Computed values

Within HSE06 ΔSCF, an Al atom (bonded to 5 O at 1.85 to 1.93 Å; 2.3 Å from the defect's centre; 0.7 Å into the amorphous Al2O3 from the interface) at an O vacancy (charge 0; 0.4 Å into the amorphous Al2O3 from the interface) in a stack of a-Al2O3-coated a-In3GaZn2O8 (remark: atoms' shifts narrowly missed their lab check; one small model of the interface; the frozen core made Al's shifts 12% off in test molecules) is found to have a core-level Al 2p binding-energy shift (relative to the same atom without the defect) of 0.08 eV. InSb (F-43m) with Be on 3.12% of the In sites (4.5×10²⁰ cm⁻³) (periodic array of neutral dopants, at the undoped r2SCAN+rVV10 lattice) was studied in r2SCAN (remark: not checked against measurements), where its change from spin-orbit coupling in the Fermi level's depth in the band (undoped host with as many holes in rigid bands) equals 0.161 eV. La_Zr-N_O in zircon (ZrSiO4) (charge 0, spin 1, about Cs symmetry, nucleus: Zr with 7 O at 2.05 to 2.30 Å and 1 N at 2.29 Å, 2.29 Å from the atom with the most spin) was studied in r²SCAN on HSE06 geometries (remark: the ground state is unsure; the isotropic part lacks core polarization; in a test radical the isotropic part was over 25% off the all-electron value), where its axial ⁹¹Zr hyperfine coupling b (A∥ = a + 2b) equals 0.68 MHz. the reaction TaH2(NH3)Cp2* → TaH2Cp2* + NH3* on N-terminated ε-TaN(10-11) was studied in harmonic transition-state theory on rev-vdW-DF2 (remark: this method missed its lab check on barriers; an adsorbate's ring lies on the surface, and has nearly left its metal), where its log10 of the forward rate constant in s⁻¹ (200 °C) equals 8.1, its log10 of the forward rate constant in s⁻¹ (300 °C) equals 9.4, its log10 of the forward rate constant in s⁻¹ (400 °C) equals 10.3 and its log10 of the backward rate constant in s⁻¹ (300 °C, per site at unit coverages) equals -3.7. Within LAK on r²SCAN geometries, an O atom (bonded to 1 In and 3 Ga; 3.11 Å from the defect) at interstitial H (charge +1; as a hydroxyl; nearest metals In at 2.5 Å, In at 2.5 Å, In at 2.7 Å, Ga at 2.7 Å and Ga at 2.7 Å) in amorphous In-Ga oxide (In:Ga = 1:2) (remark: such values missed their lab check; a learned potential made the glass) is found to have a quadrupole coupling C_Q of ¹⁷O of -2.07 MHz. Y migration by the vacancy mechanism in Mo (Im-3m) (on Mo's site, paired with a vacancy of Mo) was studied in r2SCAN, where its Bader charge of Y (in the lowest state) equals 1.32 e, its magnetic moment of Y (in the lowest state) equals 0 μB, its relaxation volume (in the lowest state) equals 2.1 Å³ and its shortest Y-Mo distance (in the lowest state) equals 2.77 Å. Within r2SCAN, interstitial bromine diffusion in hexagonal lanthanum sesquioxide (path: the lowest for long-range travel within one plane, charge +1) (remark: not checked against measurements) is found to have a migration barrier at a hydrostatic volume change of -1.5% of 2.398 eV, a migration barrier at a hydrostatic volume change of +1.5% of 2.515 eV, a migration barrier at -2% biaxial strain in the (001) plane of 2.304 eV, a migration barrier at +2% biaxial strain in the (001) plane of 2.528 eV, a migration barrier at -1% strain under uniaxial stress along [100] in the most favourable orientation of 2.377 eV and a migration barrier at +1% strain under uniaxial stress along [100] in the most favourable orientation of 2.411 eV. Within r²SCAN on r²SCAN+rVV10 geometries, a surface Cl atom (bonded to Al of the adsorbate; 0.6 Å above the adsorbate-free surface's top heavy atom) beside reacted AlMe2Cl (split into CH3AlCl2 (with Cl from the slab, on Cl) and CH3 (on Si)) on (101)-oriented α-cristobalite SiO2 with 4.9 × 10¹⁴ surface Cl atoms/cm² (coverage 0.61 per nm²) (remark: other products may be lower) is found to have a Bader charge of Cl (ground state) of -0.81 e and a Bader charge of Cl (with the core hole, counting its charge) of 0.00 e. Interstitial Mg in NbC (Fm-3m) was studied in PBEsol on r²SCAN geometries (remark: not checked against measurements; the ideal crystal is unstable in this method), where its solution energy (against bulk Mg) equals 8.80 eV. A Zn atom (bonded to 4 O; 3.56 Å from the defect) at an O vacancy holding one H (charge +1; as H on metal; the missing O was bonded to 2 In and 2 Zn; nearest metals Zn at 2.0 Å, In at 2.3 Å, In at 2.3 Å, Zn at 3.0 Å and Zn at 3.1 Å) in amorphous InGaZnO_x (In/Ga/Zn molar ratio 2/1/3) was studied in r2SCAN (remark: such values missed their lab check; a learned potential made the glass), where its quadrupole coupling C_Q of ⁶⁷Zn equals -25.4 MHz and its field-gradient asymmetry η equals 0.53. Within r²SCAN+rVV10, the reaction SiCl4 → SiCl3* + Cl* (dissociative adsorption) on bare Ir(111) facet (1.02 nm² cell) is found to have a Si-Cl distance at the transition state (a bond that the reaction breaks) of 2.55 Å and a lower bound on the transition state's imaginary frequency of 72 cm-1. The reaction Si-N + CH3OH → Si-OCH3 + H-N of one molecule with one Si-N bond in amorphous SiOCN with 11% H (modelled as Si40O40N18C10H14) (at one 1.75 Å bond picked for a low product, with the attacked Si bonded to 2 O and 2 N, and the leaving N to 3 Si at angles of 125° and 126° to the bond) was studied in r²SCAN+rVV10 (remark: barely checked against measurements; the glass is a bond-switching model; probably about 0.2 eV too low, to judge by coupled cluster on molecules), where its transition-state energy (relative to the free gas and the empty glass) equals 0.80 eV and its activation barrier (from the molecule's lowest state beside the bond) equals 1.60 eV. Within r²SCAN ΔSCF on r²SCAN+rVV10 geometries, a C atom (in CH3O; bonded to 3 H and O) of reacted Si(nPr)(OMe)3 (split into C5H13O2Si (on W) and CH3O (on W)) on uncovered (110) face of tungsten (coverage 0.67 per nm²) (remark: not checked against measurements; other products may be lower) is found to have a core-level C 1s binding-energy shift (relative to C bonded to 3 H and O in gaseous Si(nPr)(OMe)3, a mean over 3 such atoms, after adding the adsorbate-free surface's work function) of -1.27 eV, an initial-state part of the C 1s shift (relative to C bonded to 3 H and O in gaseous Si(nPr)(OMe)3, a mean over 3 such atoms, after adding the adsorbate-free surface's work function) of 1.18 eV and a final-state (screening) part of the C 1s shift (relative to C bonded to 3 H and O in gaseous Si(nPr)(OMe)3, a mean over 3 such atoms, after adding the adsorbate-free surface's work function) of -2.45 eV. Within r2SCAN, an In atom (bonded to 6 O; 2.86 Å from the defect) at an O vacancy (charge 0; the missing O was bonded to 1 In and 2 Ga; nearest metals In at 1.6 Å, Ga at 1.8 Å, Ga at 2.1 Å, In at 2.9 Å and In at 3.6 Å) in amorphous InGaZnO_x (In/Ga/Zn molar ratio 2/3/1) (remark: not checked against measurements; a learned potential made the glass; with the core hole its sign may differ) is found to have an initial-state In 1s binding-energy shift (relative to its element's mean in the defect-free film) of 0.18 eV and an initial-state In 1s binding-energy shift (relative to the same atom without the defect) of 0.16 eV. Within RPBE on r²SCAN+rVV10 geometries, a ferroelectric o-phase (Pca21) ZrO2 (001) layer between two grounded Mo (110) contacts (8 cation planes thick, bcc Mo strained to fit the film, abrupt single-domain model, polarization counted from cubic fluorite, with 1/2 H added for each outermost cation at its top interface, polarized away from the top interface) (remark: not checked against measurements) is found to have a shift of the top interface's electron barrier from the stoichiometric interface's of 0.13 eV. Within r²SCAN + one-dimensional multiphonon theory with HSE06 coupling, C_O-V_O in baddeleyite-type hafnium(IV) oxide (on the O site with 4 Hf neighbours at a mean 2.20 Å and the O site with 3 Hf neighbours at a mean 2.08 Å, net spin 1 μB at charge +1 and 0 μB at charge 0) (remark: one charge is never the lowest (negative U); other routes probably dominate; such values missed their lab check badly, and real capture can be far faster) is found to have a direct multiphonon capture cross-section at 300 K (electron capture at charge +1) of 7.1e-24 cm². Within PBEsol, the band of the O-H stretch of OH bonded to Ga (one mode per cell) at the reacting site after the step O-SiH2(NHtBu)* + H2O → O-SiH2(OH)* + tBuNH2 (earlier: SiH2(NHtBu)2 binds at O-H and loses NHtBu as tBuNH2) on amorphous InGaZnO4 surface model (OH coverage = 6.9 nm⁻²) (1.2 nm² cell) (remark: such values missed their lab check in r2SCAN+rVV10; one small patch, and a learned potential made the glass; the product may have lower forms) is found to have a harmonic wavenumber of 3700 cm-1. the reaction SiF3I* → SiF3* + I* on Si-terminated ZrSi2(021) (axes c < a < b) was studied in r²SCAN+rVV10//rev-vdW-DF2 (remark: not checked against measurements), where its reaction energy (each species adsorbed separately) equals -1.99 eV. Within RPBE on r²SCAN geometries, vacancy-assisted beryllium migration in copper (Cu) (Fm-3m, #225) (on Cu's site, paired with a vacancy of Cu) (remark: the same calculation in r2SCAN missed its lab check on differences between solutes) is found to have an activation energy of diffusion with equilibrium vacancies of 1.50 eV and an activation energy of diffusion at a fixed vacancy concentration of 0.54 eV. a Janus WSSe homobilayer with atomic sequence S-W-Se-Se-W-S and stacking sequence AbA BcB from bottom to top (under a vertical pressure of 1 GPa, sites lettered from the bottom, anions in capitals) was studied in optB86b-vdW (remark: not checked against measurements), where its electrostatic potential step (vacuum above minus below) equals -49.0 mV, its interlayer shear mode of rigid layers equals 17.8 cm-1, its interlayer breathing mode of rigid layers equals 31.6 cm-1, its splitting of the top two valence bands at K equals 63 meV and its mean electrostatic potential at the upper layer's atoms minus the lower's equals -46.5 mV. Within r²SCAN+rVV10, the reaction Si-O + NH3 → Si-NH2 + H-O of one molecule with one Si-O bond in a-CaMgSi2O6 (at one 1.68 Å bond picked as typical, with the attacked Si bonded to 4 O, and the leaving O to 2 Si and 1 Mg at angles of 96° and 126° to the bond) (remark: barely checked against measurements; a learned potential made the glass; other bonds change too; probably about 0.2 eV too low, to judge by coupled cluster on molecules; the search is unsure in glasses with a metal; includes a lasting rearrangement of the glass) is found to have a transition-state energy (relative to the free gas and the empty glass) of 1.98 eV. Within ωB97M-V//ωB97X-D3(BJ), the protonolysis reaction GeCl2(OCH3)2(g) + CH3OH(g) → GeCl(OCH3)3(g) + HCl(g) (remark: this method missed its lab check on activation energies) is found to have an activation enthalpy at 298 K (from separated reactants, singlet path) of 50.9 kJ/mol. Within r²SCAN-D4/SMD//B3LYP-D4, the aqueous reaction SiH(CH3)2(OSiH3) + HF → SiHF(CH3)2 + SiH3(OH) (undissociated molecules at 1 mol/L in pure water, no explicit solvent) (remark: checked against only a few measurements; the continuum hydrates HF too weakly) is found to have a Gibbs energy of reaction at 25 °C of -35.8 kJ/mol. Si2Cl6(ads) → SiCl2SiCl3(ads) + Cl(ads) over Cp-precovered (1.9 per nm²) Ni/Si-terminated NiSi(111) (1.54 nm² cell) was studied in RPBE//rev-vdW-DF2 (remark: the reactant is unbound in this method, so this means little), where its activation barrier from the adsorbed reactant equals 1.04 eV. Interstitial silver diffusion in aluminium arsenide (AlAs) (path: the lowest for long-range travel, charge +1) was studied in HSE06 (remark: a rival form or path lies close; not checked against measurements), where its migration volume (positive if pressure raises the barrier) equals 4.4 Å³, its slope of the migration barrier with tensile biaxial strain in the (001) plane equals -22 meV/%, its slope of the migration barrier with tensile strain under uniaxial stress along [110] (minimum over orientations) equals -23 meV/% and its slope of the migration barrier with tensile strain under uniaxial stress along [110] (maximum over orientations) equals 2 meV/%. Within r²SCAN+rVV10//rev-vdW-DF2, the CH4* → CH3* + H* step on the (101) face of Al/Cu-terminated θ-CuAl2 (remark: not checked against measurements) is found to have a reaction energy (each species adsorbed separately) of -0.12 eV. Within harmonic transition-state theory on rev-vdW-DF2, the reaction Ni(CH2CHCH2)(Cp)* → Ni(CH2CCH2)(Cp)* + H* on Si-terminated NiSi2(111) precovered with 15.6 Ni per nm² (1.15 nm² cell) (remark: this method missed its lab check on clean surfaces' barriers; may be too fast, as any rise to the separated fragments isn't counted) is found to have a log10 of the forward rate constant in s⁻¹ (200 °C) of 2.2, a log10 of the forward rate constant in s⁻¹ (300 °C) of 4.1, a log10 of the forward rate constant in s⁻¹ (400 °C) of 5.4 and a log10 of the reaction probability per collision from the gas (300 °C) of 0.0. Within transition-state theory on RPBE with r²SCAN+rVV10's prefactor, a lone Al adatom on W-terminated WC(0001) with nothing else adsorbed (remark: the same calculation in r2SCAN+rVV10 missed its lab check on barriers; only a scale, as the barrier is under 3 kT) is found to have a rate per path of hopping in the easiest direction (250 °C) of 1.8e+11 s⁻¹ and a rate per path of hopping in the easiest direction (400 °C) of 3.5e+11 s⁻¹. Al(iPr-amd)(C2H5)2 adsorbed on Al/Cu-terminated η2-CuAl(001) (axes b < c < a) (iPr-amd: N,N'-diisopropylacetamidinate) was studied in rev-vdW-DF2 (remark: some starts fell apart, so it may be short-lived), where its shortest bond from adsorbate C to surface Al equals 2.08 Å, its shortest bond from adsorbate N to surface Al equals 2.03 Å, its longest Al-C bond length within the adsorbate equals 2.51 Å, its longest C-C bond length within the adsorbate equals 1.54 Å, its longest Al-N bond length within the adsorbate equals 2.02 Å and its longest C-N bond length within the adsorbate equals 1.58 Å. Cl_O-Ta_Zr in m-zirconium(IV) oxide (charge -1, spin 1/2, on the O site with 3 Zr at a mean 2.09 Å, about C1 symmetry, nucleus: O with 3 Zr at 2.12 to 2.18 Å and 1 Ta at 2.19 Å, 2.19 Å from the atom with the most spin) was studied in DD-PBE0 on HSE06 geometries (remark: this charge is never the stable one), where its isotropic ¹⁷O hyperfine coupling a equals -2.04 MHz, its axial ¹⁷O hyperfine coupling b (A∥ = a + 2b) equals -5.69 MHz, its quadrupole coupling eQVzz/h of ¹⁷O equals -0.76 MHz and its net spin on the atom (in its Voronoi cell) equals 0.055 electrons. the protonolysis reaction SnHCl3(g) + H2(g) → SnH2Cl2(g) + HCl(g) was studied in transition-state theory with Eckart tunneling on ωB97M-V//ωB97X-D3(BJ) (remark: this method missed its lab check on rates), where its log10 of the rate constant in cm³ molecule⁻¹ s⁻¹ (100 °C, high-pressure limit) equals -37.7, its log10 of the rate constant in cm³ molecule⁻¹ s⁻¹ (200 °C, high-pressure limit) equals -32.1, its log10 of the rate constant in cm³ molecule⁻¹ s⁻¹ (300 °C, high-pressure limit) equals -28.5 and its log10 of the rate constant in cm³ molecule⁻¹ s⁻¹ (400 °C, high-pressure limit) equals -25.9. Within HSE06 on r²SCAN geometries, an O atom (bonded to 1 Ga and 3 Zn at 1.84 to 2.13 Å) in amorphous gallium-zinc oxide (1:2 Ga:Zn) (defect-free, quenched sample 6) (remark: such values missed their lab check; a learned potential made the glass; the sign means little, as η is near 1) is found to have a quadrupole coupling C_Q of ¹⁷O of 2.29 MHz.